Simulation summary

DFT-r2SCAN predicts that CrMo$_{2}$S$_{4}$ in C2/c has a site-resolved magnetic moment (Cr) of 3.27 Bohr magnetons. r²SCAN+rVV10 shifted to the HSE06 gap gives YScSe$_{3}$ in R3 a n$_{⊥c}$ (λ = 589 nm) of 2.93 and a n$_{c}$(589 nm) of 3.02.